DFT results

| Crystal | Symmetry | Case | Functional | Remark | Highest zone-center phonon [cm-1] |
|---|---|---|---|---|---|
| SrCu2SiTe4 | I222 | - | GGA-PBEsol | doubtful: it relaxed to a cell whose proportions differ from the given one's by over 8%; without LO-TO splitting | 341 |
| AlSe (aluminium monoselenide) | Pnnm | - | r²SCAN | without LO-TO splitting | 440 |
| Ga3AlAsSb3 | Pmm2 | - | GGA-PBEsol | without LO-TO splitting | 330 |
| In2Al5As4Bi3 | R3m | -1.6% uniaxial strain parallel to [1-100] | r²SCAN | without LO-TO splitting | 364 |
| K2HgSiSe4 | I-42m | -1.2% uniaxial strain parallel to [001] | r²SCAN | without LO-TO splitting | 398 |
| Sc2SnO5 | Cmc2_1 | - | rigid-ion Morse (force field) | without LO-TO splitting | 842 |
| Ba2YSbO6 | R-3 | - | GAM | without LO-TO splitting | 705 |
| ScZrTi2Sb2 | I4mm | - | r²SCAN | without LO-TO splitting | 290 |